Computed values

r2SCAN + Boltzmann transport with a constant mean free path gives orthorhombic Mo2CoB2 in Immm (crystal structure from r²SCAN, cell edges a, b, c in order of increasing length) (remark: not checked against measurements) a transverse orbital magnetoresistance Δρ/ρ (averaged over three axes, with field times mean free path at 100 T nm) of 1.5 %, a transverse orbital magnetoresistance Δρ/ρ (averaged over three axes, with field times mean free path at 1000 T nm) of 37 %, a longitudinal orbital magnetoresistance Δρ/ρ (averaged over three axes, with field times mean free path at 100 T nm) of 0.63 % and a longitudinal orbital magnetoresistance Δρ/ρ (averaged over three axes, with field times mean free path at 1000 T nm) of 17 %.
ωB97M-V/SMD//B3LYP-D4 gives the aqueous cleavage of the Si-Si bond of Si(OSiH3)(SiH3)2-SiH3 (a cluster model of silicon under its native oxide) by OH⁻ (3 further explicit waters, etchant at 1 mol/L, associative path) (remark: this method missed its lab check) an electronic energy of the reactant complex relative to the separated reactants of -25.7 kJ/mol, an electronic energy of the first transition state relative to the separated reactants (Si-O forms and H transfer) of -33.6 kJ/mol, an electronic energy of the first intermediate relative to the separated reactants (adduct) of -65.6 kJ/mol, an electronic energy of the second transition state relative to the separated reactants (Si-Si breaks) of -38.4 kJ/mol, an electronic energy of the second intermediate relative to the separated reactants (with the bond broken and a new group on the center) of -58.0 kJ/mol and an electronic energy of the third transition state relative to the separated reactants (H transfer) of -51.6 kJ/mol.
PBE0-D3(BJ)//ωB97X-D3(BJ) predicts that the gas-phase reaction Ru(dmbd)(CO)2 + Si(NH2)(OSiH3)3 → RuH(NHSi(OSiH3)3)(dmbd)(CO)2 (second reactant: a molecular model of an amino group on oxide; surface modeled: silicon oxynitride; dmbd: 2,3-dimethylbutadiene) (remark: not checked against measurements) has a reaction enthalpy at 298 K of 26.2 kJ/mol.
r2SCAN ΔSCF on r2SCAN+rVV10 geometries gives a C atom (bonded to N and 2 C; C-N 1.35 Å, C-C 1.40 to 1.41 Å) of intact adsorbed benzotriazole on hydroxylated monoclinic HfO2(-111), with 2.3 terminal OH and 2.3 bridging OH per nm² (coverage 0.76 per nm²) (remark: not checked against measurements) a core-level C 1s binding-energy shift (relative to C bonded to N and 2 C in gaseous benzotriazole, 1.36, 1.39 and 1.41 Å from its heavy neighbours) of -0.46 eV, an initial-state part of the C 1s shift (relative to C bonded to N and 2 C in gaseous benzotriazole, 1.36, 1.39 and 1.41 Å from its heavy neighbours) of 0.57 eV and a final-state (screening) part of the C 1s shift (relative to C bonded to N and 2 C in gaseous benzotriazole, 1.36, 1.39 and 1.41 Å from its heavy neighbours) of -1.03 eV.
HISS predicts that V_O + 2 F near the amorphous SiO2/amorphous InGaZnO4 interface, model 2 (depth in a-InGaZnO4 = 6.6 Å, relative to interface 1) (remark: one site in one model; not checked against measurements) has a binding energy (positive if bound) relative to 2 free F atoms (charge 0 before and after) of 10.33 eV and a binding energy (positive if bound) relative to 2 free F atoms (Fermi level at the CBM of amorphous InGaZnO4) of 10.33 eV.
HSE06 on r2SCAN geometries gives a Zn atom (neighbours O at 1.92, 1.92, 1.95 and 2.11 Å; H at 1.70 Å; nearest metal Ga at 2.74 Å; 1.7 Å from the defect) at interstitial H (charge 0; as H on metal; nearest metals Zn at 1.7 Å, Ga at 2.4 Å, Zn at 2.5 Å, Ga at 2.8 Å and In at 3.0 Å) in amorphous InGaZnO4 quenched at 270 K/ps (remark: a learned potential made the glass; the structure isn't a minimum in HSE06; this form is never the stable one in HSE06) a net s spin on the atom (in its PAW sphere) of -0.009 electrons, a net p spin on the atom (in its PAW sphere) of 0.004 electrons and a net d spin on the atom (in its PAW sphere) of 0.073 electrons.
PBEsol gives a substitutional beryllium dopant (Be_Ru) in hexagonal close-packed Ru (remark: this method missed its lab check) a lowest principal value of the elastic dipole (positive if it expands the crystal) of -6.6 eV, a middle principal value of the elastic dipole (positive if it expands the crystal) of -6.6 eV and a highest principal value of the elastic dipole (positive if it expands the crystal) of -5.5 eV.
ωB97M-V//ωB97X-D3(BJ) gives gaseous OEt⁺ (rearranged, cation of: ethoxyl radical) a ground-state spin multiplicity of 1.
HSE06 on r2SCAN+rVV10 geometries gives antipolar orthorhombic (Pbca) HfO2 with Al on 6.25% of the cation sites and compensating vacancies on 1.56% of the O sites, with the dopants filling adjacent cation planes in turn, normal to the polar phase's c axis (σ = 0, Hf30Al2O63 supercell) (remark: not checked against measurements) an energy relative to the polar Pca21 phase of 3.5 meV per formula unit.
r2SCAN gives an interstitial hydrogen atom (H_i) in α-Ge (at the measured lattice, charge +1, D3d symmetry, local vibrational mode: the highest of 2, an asymmetric Ge-H-Ge stretch) (remark: rough, as the stretch pulls hard on its neighbours) an isotope shift of the harmonic wavenumber (D in place of the defect's H) of -566.8 cm-1 and a harmonic H/D wavenumber ratio (D in place of the defect's H) of 1.410.
HSE06 ΔSCF on r2SCAN geometries gives an O atom (neighbours Ga at 1.90 Å (which has 4 O), Ga at 1.93 Å (5 O), Zn at 2.05 Å (6 O), Zn at 2.12 Å (4 O)) in amorphous Ga-Zn oxide (Ga:Zn = 2:1) (defect-free, quenched sample 1) (remark: not checked against measurements; a learned potential made the glass) a core-level O 1s binding-energy shift (relative to its element's mean in the defect-free film) of -0.26 eV.
HSE06 gives wurtzite AlN with 25% In on the cation sublattice (σ = 0, single SQS configuration, Al36In12N48) (remark: the same calculation in r2SCAN+rVV10 missed its lab check) an electromechanical coupling kt² of 5.5 %.
PBE0-D3(BJ)//ωB97X-D3(BJ) gives gaseous LaMe2⁻ (singlet, anion of: dimethyllanthanum) an electronic energy of the triplet relative to the singlet of 0.23 eV.
RPBE on rescaled r2SCAN geometries gives a free-standing 0.64 nm thick (001) film of TiSi2 in Fddd (with a the shortest axis and c the longest, 3 atomic layers, with 5.1 O atoms/nm² adsorbed in an ordered layer on the top face) a density of states at the Fermi level (per atom of the conductor) of 0.521 states/(eV atom).
LDA gives O-deficient orthorhombic Pca2_1 Hf0.75Zr0.25O2 with uncompensated vacancies on 3.12% of the O sites (σ = 0, single SQS configuration, Hf24Zr8O62) (remark: not checked against measurements) a lattice constant a of 5.190 Å, a lattice constant b of 4.987 Å and a lattice constant c of 4.985 Å.
r2SCAN+rVV10 gives a zero-bias MIM junction of FE Hf0.5Zr0.5O2(001) (Pca2_1) with Mo(110) on both sides (8 cation planes thick, ordered alloy, bcc Mo strained to fit the film, abrupt single-domain model, polarization counted from cubic fluorite, with 1/2 O added and 1/2 H added for each outermost cation at its top interface, polarized toward the top interface, at the interface that the polarization points away from) (remark: not checked against measurements) a distance from the film's outermost cations to the electrode's first plane of 2.79 Å, a buckling of the electrode's first plane of 0.27 Å, a Bader charge of the nearer half of the electrode of 3.04 e/nm², a mean Bader charge of the film's outermost O of -1.24 e and a greatest height of the film's O beyond its outermost cations of 1.48 Å.
optB88-vdW//rev-vdW-DF2 gives NH3 adsorbed on Rh(111) precovered with 4.0 Cl per nm² (1.01 nm² cell) (remark: the same calculation in rev-vdW-DF2 missed its lab check on clean surfaces) an adsorption energy (negative if bound) of -1.18 eV and a change in adsorption energy from the clean surface (positive if weaker) of -0.05 eV.
rev-vdW-DF2//r2SCAN+rVV10 predicts that the reaction Ge2H6(g) → GeH3* + GeH3* (dissociative adsorption) at the two atoms of one dimer (bare Si and bare Si) on H-terminated Si0.5Ge0.5(001)-(2×1) apart from the reaction site (2.46 nm² slab cell) (remark: r2SCAN+rVV10 missed its lab check on barriers; a lower path may exist; one random arrangement of the alloy) has an activation barrier (from the adsorbed state) of 0.60 eV, a transition-state energy (relative to the separated reactants) of 0.10 eV, a reverse barrier of 2.48 eV and an overall barrier (largest rise from any state to a later one) of 0.60 eV.
HSE06 ΔSCF predicts that an O atom (bonded to 3 Al at 1.75 to 1.80 Å; 5.2 Å into the amorphous Al2O3 from the interface) in a stack of In0.5Ga0.5As(110)–Al2O3 interface structure (remark: atoms' shifts narrowly missed their lab check; one small model of the interface; the alloy is an ordered stand-in) has a core-level O 1s binding-energy shift (relative to the mean line inside the amorphous Al2O3) of -0.69 eV.
r2SCAN+rVV10//rev-vdW-DF2 predicts that Mo((CH3)3CNH)(NH2) adsorbed on Mo/N-terminated β-Mo2N(001) (remark: the same calculation in rev-vdW-DF2 missed its lab check; the program warned about an electronic state) has a formation energy (against Mo(s), CH4(g), NH3(g) and H2(g)) of 1.11 eV.
PBEsol with a finer k-mesh on r2SCAN+rVV10 geometries gives a shorted capacitor of monoclinic (P21/c) HfO2 (001) between Si-ended CoSi2(001) electrodes (8 cation planes thick, clamped to the polar phase's lattice, twofold axis a along the polar phase's long axis, fluorite-type CoSi2 strained to fit the film, abrupt single-domain model) (remark: the same calculation in HSE06 missed its lab check; the electrode is strained by up to 5.6%) an electron barrier (mean of both interfaces) of 0.60 eV and a hole barrier (mean of both interfaces) of 3.43 eV.
RPBE//rev-vdW-DF2 gives the elementary step TaCl2* + * → TaCl* + Cl* on Al3Ta(110) with Al termination an activation barrier from the adsorbed reactant of 0.65 eV.
ωB97M-V//r2SCAN+rVV10 gives SiMe2(NMe2)2 adsorbed on a free monolayer of MoS2, with one top S in 16 missing (coverage 0.72 per nm², intact) (remark: not checked against measurements) an adsorption energy (negative if bound) of -0.76 eV.
rev-vdW-DF2 gives adsorbed SiClI2 on Si-terminated CoSi2(111) a shortest bond from adsorbate Si to surface Co of 2.25 Å, a shortest bond from adsorbate Si to surface Si of 2.87 Å, a Cl-Si bond length within the adsorbate of 2.11 Å and a longest Si-I bond length within the adsorbate of 2.56 Å.
PBEsol predicts that the fcc Cu(111) / Ti-terminated C49 TiSi2(010) junction (bottom layer first, 16 lower to 7 upper surface cells, strain at most 0.5%, close-packed rows parallel) (remark: the same calculation in r2SCAN missed its lab check; an idealized interface) has a work of adhesion (between the lower Cu and the upper TiSi2) of 2.82 J/m².
r2SCAN predicts that S at the fcc Ir Σ7 (321)[-111] symmetric tilt GB (substitutional at the most open Ir site, one solute per 0.83 nm²) (remark: this method missed its lab check) has a segregation energy from a substitutional site in bulk Ir (negative if bound) of -2.04 eV.
RPBE//rev-vdW-DF2 gives an adlayer of Al(CH3) on Pt(111) (1.29 nm² cell) (remark: not checked against measurements; the surface itself rearranges; a forced packing, past saturation) a mean formation energy per adsorbate (10.9 per nm², against Al(s), CH4(g) and H2(g)) of -0.26 eV.
LDA gives zinc- and vanadium-codoped wurtzite AlN, with 4.17% and 2.08% of cation sites occupied, respectively (σ = 0, single SQS configuration, Al45Zn2VN48) a static permittivity perpendicular to c (at fixed strain) of 8.64 and a static permittivity along c (at fixed strain) of 10.41.
PBE0-D3(BJ)//ωB97X-D3(BJ) predicts that the gas-phase dissociative electron attachment e⁻ + GeOBr → GeO⁻ + Br (remark: not checked against measurements) has a thermochemical threshold energy at 0 K of 0.77 eV.
r2SCAN+rVV10 predicts that wurtzite AlN with 8.33% Mg on the cation sublattice and 8.33% O on the anion sublattice (σ = 0, single SQS configuration, Al44Mg4N44O4) has a mean Born effective charge of O (perpendicular to c) of -2.22 e and a mean Born effective charge of O (along c) of -2.36 e.
RPBE + harmonic transition-state theory on rescaled rev-vdW-DF2 geometries and vibrations predicts that near-surface diffusion of F away from the bulk in Al/Sc-terminated Al3Sc(111) (1.1 F atoms/nm², from the most stable subsurface site within 2.15 Å of the surface to the most stable surface site) (remark: not checked against measurements) has a log10 of the rate constant in s⁻¹ (200 °C) of 11.7, a log10 of the rate constant in s⁻¹ (300 °C) of 11.9 and a log10 of the rate constant in s⁻¹ (400 °C) of 12.0.
optB88-vdW//rev-vdW-DF2 predicts that an adlayer of Me-amd on Al/Ni-terminated NiAl(110) (0.94 nm² cell, Me-amd: N,N'-dimethylacetamidinate) (remark: not checked against measurements) has a mean formation energy per adsorbate (1.1 per nm², against CH4(g), NH3(g) and H2(g)) of 2.98 eV, a mean formation energy per adsorbate (2.1 per nm², against CH4(g), NH3(g) and H2(g)) of 2.95 eV, a mean formation energy per adsorbate (3.2 per nm², against CH4(g), NH3(g) and H2(g)) of 3.14 eV and a mean formation energy per adsorbate (4.3 per nm², against CH4(g), NH3(g) and H2(g)) of 3.58 eV.